Formula  Space group  Functional  r2SCAN Eg w/ SOC [eV]
TlNaCl2  No. 166  r2SCAN + spin-orbit coupling  3.12